Computed values

Calculations on tetragonal Co1 Ni1 Pd4 [#129] with DFT (PBEsol) yield a formation enthalpy of 0.01 eV/atom.

With PET-OMAD-S (machine-learned potential), we obtain for orthorhombic copper germanium sulphide (Cu2GeS3) [#44] a formation enthalpy of -0.37 eV/atom. Experiment gives Cu2GeS3 (Cc) a formation enthalpy of -0.3691 eV/atom (298 K, EMF).

Calculations on monoclinic lanthanum lutetium oxide (LaLuO3) [#10] (1 + 1 superlattice) with hybrid DFT (HSE06) yield a formation enthalpy of -3.51 eV/atom.

Calculations on orthorhombic Co1 Fe1 Ir4 Mo2 [#47] (1 + 1 superlattice) with rVV10 (remark: doubtful: it includes the strain energy of another functional's geometry) yield a formation enthalpy of -0.14 eV/atom.

With DFT (r2SCAN), we obtain for Zr2Ti2Mn3Rh [P4/mmm] (4 + 4 superlattice) (remark: doubtful) a formation enthalpy of -0.29 eV/atom.

With DFT (r2SCAN), we obtain for monoclinic Ge1 Sn1 Y2 [#12] (4 + 4 superlattice) a formation enthalpy of -0.92 eV/atom.

With r²SCAN+SOC, we obtain for L12 titanium trialuminide [#221] a formation enthalpy of -0.42 eV/atom. In the lab, TiAl3 (I4/mmm) shows a formation enthalpy of -149.6 kJ/mol (from fcc Al and alpha-Ti).

With PET-MAD-S 1.6 (machine-learned potential), we obtain for Hf2InC [R-3m] a formation enthalpy of -0.83 eV/atom.

Calculations on orthorhombic Ge1 Ni1 Zr1 [#62] with r²SCAN+rVV10 yield a formation enthalpy of -0.85 eV/atom.

With TM, we obtain for cubic Pb1 S3 Ti1 [#221] (remark: doubtful: it includes the strain energy of another functional's geometry) a formation enthalpy of -0.89 eV/atom.

Calculations on monoclinic Fe1 N4 Ru1 [#10] (1 + 1 superlattice) with PET-OMat-S (machine-learned potential) yield a formation enthalpy of 0.21 eV/atom.

Calculations on delafossite copper(I) aluminate [#166] with SCAN+rVV10 (remark: doubtful: it includes the strain energy of another functional's geometry) yield a formation enthalpy of -2.40 eV/atom.

With BEEF-vdW, we obtain for orthorhombic Co1 Ir7 Ni4 [#65] (remark: doubtful: it includes the strain energy of another functional's geometry) a formation enthalpy of 0.06 eV/atom.

With hybrid DFT (HSE06), we obtain for LaRuAl3 [Pm-3m] (remark: doubtful: it includes the strain energy of another functional's geometry) a formation enthalpy of -0.67 eV/atom.

With MS1, we obtain for tetragonal Cd1 Zr3 [#139] (remark: doubtful: it includes the strain energy of another functional's geometry) a formation enthalpy of -0.12 eV/atom.

Calculations on monoclinic As2 Fe2 N1 Sr2 [#12] with hybrid DFT (HSE06) (remark: doubtful: it includes the strain energy of another functional's geometry) yield a formation enthalpy of -0.25 eV/atom.

With optB86b-vdW, we obtain for cubic Ga2 Ir1 Ru1 [#225] (remark: doubtful: it includes the strain energy of another functional's geometry) a formation enthalpy of -0.40 eV/atom.

With SevenNet-0 (machine-learned potential), we obtain for orthorhombic Co1 In4 Rh1 [#47] (2 + 2 superlattice) a formation enthalpy of -0.17 eV/atom.

With PET-OMat-S (machine-learned potential), we obtain for hexagonal Ag2 B1 [#194] a formation enthalpy of 0.73 eV/atom.

Calculations on monoclinic Ag1 Co8 Fe1 [#13] (2 + 2 superlattice) with DFT (PBEsol) yield a formation enthalpy of 0.16 eV/atom.

Calculations on monoclinic Au2 Mn1 Rh1 S4 [#3] (1 + 1 superlattice) with hybrid DFT (HSE06) (remark: doubtful: the cell isn't fully relaxed) yield a formation enthalpy of -0.46 eV/atom.

With N12, we obtain for rhombohedral Bi1 In1 Se2 [#166] a formation enthalpy of -0.32 eV/atom.

With DFT (r2SCAN), we obtain for NiAu2Zn [P4/mmm] a formation enthalpy of -0.13 eV/atom.

With DFT-LDA, we obtain for MnCoGe [Pnma] (remark: doubtful: it includes the strain energy of another functional's geometry) a formation enthalpy of -0.09 eV/atom.

Calculations on BaZnSbF [P4/nmm] with vdW-DF-C09 yield a formation enthalpy of -1.96 eV/atom.

Calculations on Nb2V2PdIn [Cmm2] (2 + 2 superlattice) with BEEF-vdW (remark: doubtful: it includes the strain energy of another functional's geometry) yield a formation enthalpy of -0.08 eV/atom.

With DFT (r2SCAN), we obtain for trigonal Cu4 Mg1 Pd6 Zn1 [#164] (2 + 2 superlattice) a formation enthalpy of -0.36 eV/atom.

Calculations on trigonal Ag2 As1 Bi1 Sr2 [#156] with hybrid DFT (HSE06) (remark: doubtful: it includes the strain energy of another functional's geometry) yield a formation enthalpy of -0.76 eV/atom.

Calculations on cubic Co3 Pt1 [#221] with RPA@PBEsol (remark: doubtful: it includes the strain energy of another functional's geometry) yield a formation enthalpy of -0.10 eV/atom.

Calculations on trigonal Cu1 Mn1 Na1 Te2 [#156] with SCAN (remark: doubtful: it includes the strain energy of another functional's geometry) yield a formation enthalpy of -0.52 eV/atom.

With vdW-DF-cx, we obtain for monoclinic O8 P1 Sc2 V1 [#13] (2 + 2 superlattice) (remark: doubtful: it includes the strain energy of another functional's geometry) a formation enthalpy of -3.10 eV/atom.

Calculations on cubic Ni1 Pt1 Ti6 [#200] (1 + 1 superlattice) with TPSS (remark: doubtful: it includes the strain energy of another functional's geometry) yield a formation enthalpy of -0.40 eV/atom.